DFT results

formula & symmetry & case & functional & remark & result \\
\hline
the gas-phase dissociative ionization e⁻ + SiH2F2 → SiH2F + F⁺ + 2 e⁻ & - & - & CCSD(T)//ωB97X-D3(BJ) & not checked against measurements & thermochemical threshold energy at 0 K 24.18 eV \\
bare Mo(110) & - & O atom (bonded to H and C, and to Mo of the surface) of intact adsorbed EtCOOH, coverage 0.89 per nm² & RPBE ΔSCF on r2SCAN+rVV10 geometries & not checked against measurements & core-level O 1s binding-energy shift (relative to O bonded to H and C in gaseous EtCOOH, after adding the adsorbate-free surface's work function) -2.00 eV \\
the reaction Sc(MeCp)2* → Sc(cyclo[C(CH2)CHCHCHCH])(MeCp)* + H* on Al/Sc-terminated Al3Sc(111) & - & - & optB88-vdW//rev-vdW-DF2 & this method puts whole depositions too far uphill & reaction energy (each species adsorbed separately) 0.05 eV \\
Si$_3$N$_4$ & - & PKA on the Si sublattice, β-Si3N4 structure, bonded to 4 N, 182-atom cell at 0 K, kicked along [0.18 -0.36 0.18 -1], 49° from pointing at a bonded neighbour, on a line that passes 0.8 Å from the Si atom 4.1 Å ahead & r2SCAN molecular dynamics & - & farthest excursion of the struck atom (after a recoil of 35.7 eV) 2.97 Å; farthest excursion of the struck atom (after a recoil of 42.8 eV) 3.13 Å; farthest excursion of the struck atom (after a recoil of 51.4 eV) 3.28 Å; farthest excursion of the struck atom (after a recoil of 61.6 eV) 3.55 Å; farthest excursion of the struck atom (after a recoil of 67.5 eV) 4.55 Å; farthest excursion of the struck atom (after a recoil of 74 eV) 5.16 Å \\
Mo self-diffusion along the coincidence interface of Mo(110) with Ta-terminated WC-type TaN(0001) & - & coincidence-site match of 15:14 surface cells, θ = 0.4°, TaN strain 1.4%, -0.7% & DFT (r2SCAN) & this method missed its lab check; an idealized interface; metastable, as the host can rebuild around the defect & formation energy of the Mo self-interstitial 5.35 eV \\
surface step RuCl(CO)$_2$(ads) → Ru(CO)$_2$(ads) + Cl(ads) on CsCl-structured RuSi(110) with mixed Ru/Si termination & - & - & rev-vdW-DF2 & this method missed its lab check; the saddle is mainly another motion than the bond's breaking & activation barrier from the adsorbed reactant 0.35 eV \\
gaseous NbCl4 & - & name: niobium tetrachloride & binary-encounter-Bethe (BEB) theory on Hartree-Fock orbitals with an ωB97M-V threshold & not checked against measurements; Hartree-Fock's electronic state may differ from DFT's & total electron-impact ionization cross section at 70 eV 15.5 Å²; total electron-impact ionization cross section at 100 eV 15.0 Å²; total electron-impact ionization cross section at 200 eV 11.8 Å²; total electron-impact ionization cross section at 500 eV 6.87 Å²; total electron-impact ionization cross section at 1000 eV 4.15 Å² \\
free-standing (100) slab of antipolar orthorhombic (Pbca) HfO$_2$ with 6 cation layers & - & HF adsorbed on both surfaces at 1 per 26 Å² each, indexed to lattice parameters 10.0, 5.2 and 5.0 Å & r2SCAN on r2SCAN+rVV10 geometries & not checked against measurements & surface energy (mean of both faces, relative to the crystal and free HF at 0 K) 0.6 J/m2; energy relative to the bulk monoclinic (P21/c) phase and free HF at 0 K 208.0 meV per cation; energy of the crystal that it was cut from relative to the bulk monoclinic (P21/c) phase 44.1 meV per cation; energy change from the bare film (per HF taken up, negative if favorable) -2.483 eV \\
reactant complex of the gas-phase reaction Ru(tmm)(CO)2 + Si(CH3)(OSiH3)3 → Ru(Si(OSiH3)3)(CH3)(tmm)(CO)2 & - & singlet; second reactant: a molecular model of a methyl; surface modeled: a low-k organosilicate; tmm: trimethylenemethane & ωB97M-V//ωB97X-D3(BJ) & not checked against measurements & enthalpy at 298 K relative to the separated reactants -133.4 kJ/mol \\
bare WC(0001), ending in W & - & surface W atom (bonded to 3 C; level with the surface's top heavy atom; one of 12 alike) & r2SCAN on r2SCAN+rVV10 geometries & - & Bader charge of W (ground state) 0.70 e; Bader charge of W (with the core hole, counting its charge) 0.13 e \\
F_O in a-In$_2$O$_3$ & - & on a fourfold-coordinated O site with In neighbors at 2.12, 2.15, 2.17 and 2.47 Å in the defect-free host & HSE06 (relaxed in HSE06) & a learned potential made the glass; not checked against measurements; one site in one model & reaction energy of filling the O vacancy (negative if favourable) (from ½F2, charge 0 when empty and +1 when filled, Fermi level at the conduction band minimum) -4.65 eV; reaction energy of filling the O vacancy (negative if favourable) (from ½F2, charge +2 when empty and +1 when filled, Fermi level at the conduction band minimum) -3.92 eV \\
dissociative electron attachment to gas-phase CrS yielding S⁻ and Cr & - & - & r2SCAN-D4//ωB97X-D3(BJ) & not checked against measurements & thermochemical threshold energy at 0 K 1.21 eV \\
Si(100)(2×1)-Cl (one Cl atop each dimer atom) with 3.4 F per nm² substituted for Cl & - & periodic surface cell, 1.18 nm² in area & r2SCAN+rVV10 & - & number of broken back bonds in the cell 0.0 \\
the reaction CH3CH* + O* → CH2CH* + OH* on Ru(10-11) & - & - & RPBE//rev-vdW-DF2 & not checked against measurements & reaction energy (each species adsorbed separately) 0.55 eV \\
InN & P63mc & inversion domain boundary of the type IDB* on (10-10), under 3% compressive strain along the plane's normal, counting the work against that constant stress & PBEsol on r2SCAN geometries & not checked against measurements & fault energy 247 mJ/m² \\
CH3CH(CH3)NCCH2 adsorbed on Si-terminated NiSi2(111) & - & - & rev-vdW-DF2 & - & shortest bond from adsorbate C to surface Si 1.95 Å; shortest bond from adsorbate C to surface Ni 2.03 Å; shortest bond from adsorbate N to surface Si 1.77 Å; longest C-C bond length within the adsorbate 1.53 Å; longest C-N bond length within the adsorbate 1.47 Å \\
amorphous In-Ga-Zn-O (In:Ga:Zn = 2:1:1) & - & Ga atom (bonded to 5 O; 3.15 Å from the defect) at an O vacancy holding two H (charge +2; as one H on metal and a hydroxyl; the missing O was bonded to 3 In; nearest metals In at 1.9 Å, In at 2.1 Å, In at 2.3 Å, In at 3.1 Å and Ga at 3.3 Å) & HSE06 on r2SCAN geometries & such values missed their lab check; a learned potential made the glass & quadrupole coupling C_Q of ⁷¹Ga 17.7 MHz \\
Ga-Zn-O in the amorphous phase (Ga:Zn at. ratio 5:1) & - & O atom (bonded to 3 Ga; 3.58 Å from the defect) at interstitial H (charge +1; as a hydroxyl; nearest metals Ga at 2.3 Å, Ga at 2.4 Å, Ga at 2.5 Å, Ga at 2.5 Å and Ga at 3.1 Å) & LAK on r2SCAN geometries & such values missed their lab check; a learned potential made the glass & quadrupole coupling C_Q of ¹⁷O 4.75 MHz \\
aqueous cleavage of the Ge-O bond of GeH(GeH3)2-OH (a cluster model of germanium) by HF with H3O⁺ & - & 3 additional explicit water molecules, 1 M preassociated etchant, associative pathway & ωB97M-V/SMD//B3LYP-D4 & this method missed its lab check; no saddle was found, so a constrained structure stands in for it & electronic energy of the second transition state relative to the separated reactants (Ge-O breaks) -50.8 kJ/mol \\
model SiOCH: methylated a-SiO$_2$, 2.8 Si-CH$_3$ nm⁻², 1.4 OH nm⁻² & - & acetylacetone (enol) adsorbed, 1.45 nm² of surface per supercell & transition-state theory on r2SCAN+rVV10 & not checked against measurements; one patch of a glass that a learned potential made; the slab may have a lower form & Arrhenius activation energy of molecular desorption (250 °C) 0.73 eV; log10 of the prefactor of molecular desorption in s⁻¹ (250 °C) 17.5; log10 of the rate constant of molecular desorption in s⁻¹ (150 °C) 8.8; log10 of the rate constant of molecular desorption in s⁻¹ (250 °C) 10.5; log10 of the rate constant of molecular desorption in s⁻¹ (350 °C) 11.6; log10 of the rate constant of molecular desorption in s⁻¹ (450 °C) 12.4 \\
AlEt3 adsorbed on bare θ-TaN(0001), ending in Ta & - & intact molecule, surface coverage 1.12 nm^-2 & rev-vdW-DF2 & the surface is metastable, as it has a lower form & shortest bond from adsorbate Al to surface Ta 2.77 Å \\
alpha-TeO2 & P41212 & S on O's site, in the growth that favours it most, with chemical potentials relative to the elements of -1.02 eV for S and -1.58 eV for O & r2SCAN with HSE06 band edges & not checked against measurements & formation energy with Fermi level at valence band top (charge +4) -3.55 eV; formation energy with Fermi level at valence band top (charge +3) -1.51 eV; formation energy with Fermi level at valence band top (charge +2) -0.57 eV; formation energy with Fermi level at valence band top (charge 0) 2.18 eV; formation energy with Fermi level at valence band top (charge -1) 6.06 eV; formation energy with Fermi level at valence band top (charge -2) 8.80 eV \\
aqueous cleavage of the Si-F bond of Si(OSiH3)3-F (a cluster model of fluorinated SiO2) by HO2⁻ (keeping its O-O bond) & - & 3 added explicit waters, c(etchant) = 1 mol/L, along the associative path & ωB97M-V/SMD//B3LYP-D4 & this method missed its lab check; the vibrations don't confirm a saddle & electronic energy of the first transition state relative to the separated reactants (Si-O forms) -45.7 kJ/mol \\
polar orthorhombic (Pca21) Hf0.5Zr0.5O2 with S on 3.12% of the anion sites & - & stress-free, one quasi-random Hf16Zr16O62S2 cell, uniform polarization reversal with the polar and spacer layers swapping roles & DFT (LDA) & not checked against measurements & switching barrier 97.6 meV per formula unit; energy of the reversed state relative to the start, with the dopants left in place 42.2 meV per formula unit; spontaneous polarization (half the charge switched along c) 58.3 μC/cm² \\
interstitial B at the coincidence interface of B20 CoSi(001) with O-terminated α-quartz SiO2(0001) & - & one solute atom per 1.54 nm², matched at 8:7 surface cells, rotated by 0°, SiO2 strained by 2.9% and 1.8% & DFT (PBEsol) & not checked against measurements; an idealized interface, with no sites tried inside the SiO2; the partner has distorted; the host has moments that may be an artifact; the interface was relaxed in a higher electronic state & segregation energy from an interstitial site in bulk CoSi (negative if bound) (most stable site) -3.91 eV \\
the Σ5 (430)/(100)[001] asymmetric tilt grain boundary in fcc Al & - & - & DFT (r2SCAN) & not checked against measurements & work of separation 1.59 J/m² \\
NaCl-type YP & - & - & PBEsol + Boltzmann transport with electron-phonon scattering & the same calculation in r2SCAN missed its lab check on Hall coefficients for a constant mean free path; may not be converged & ordinary weak-field Hall coefficient at 295 K (negative if electron-like) -0.847 ×10⁻¹⁰ m³/C; phonon-limited Hall mobility at 295 K 4.4 cm²/(V s) \\
zinc-blende SiGe & F-43m & C at an interstitial site (C$_{\mathrm{i}}$), atomically ordered alloy, global-minimum geometry for each charge state q & hybrid DFT (HSE06) & not checked against measurements & lowest principal value of the elastic dipole (positive if it expands the crystal) (charge 0) -5.1 eV; middle principal value of the elastic dipole (positive if it expands the crystal) (charge 0) 4.9 eV; highest principal value of the elastic dipole (positive if it expands the crystal) (charge 0) 15.0 eV \\
gas-phase dissociation (SiMe2OMe)2O → CH3Si(O)(CH3)OCH3 + SiMe2(OMe) & - & parent molecule: 1,3-dimethoxytetramethyldisiloxane & r2SCAN-D4//ωB97X-D3(BJ) & not checked against measurements & bond dissociation energy at 0 K 5.72 eV \\
Sc-substituted wurtzite AlN (41.7% cation-site substitution) & - & uniform switching path through layered-hexagonal, (0001) film, ε$_{biax}$ = 0%, one quasirandom Al$_{28}$Sc$_{20}$N$_{48}$ cell & DFT (PBEsol) & the same calculation in r2SCAN+rVV10 missed its lab check; real films switch at far lower fields & intrinsic coercive field from the path's steepest slope (forward) 13.6 MV/cm; intrinsic coercive field from the path's steepest slope (backward) 13.8 MV/cm \\
CH$_2$CH$_2$OH on W(110) & - & - & rev-vdW-DF2 & - & shortest bond from adsorbate C to surface W 2.29 Å; shortest bond from adsorbate H to surface W 2.10 Å; shortest bond from adsorbate O to surface W 2.21 Å; longest C-H bond length within the adsorbate 1.15 Å; C-C bond length within the adsorbate 1.52 Å; C-O bond length within the adsorbate 1.47 Å \\
3C-SiC & - & Na incorporated on the C sublattice (Na$_{\mathrm{C}}$), using elemental reference phases for the atomic chemical potentials & hybrid DFT (HSE06) & not converged with the cell's size; not checked against measurements & formation energy with Fermi level at valence band top (charge +1) 7.59 eV \\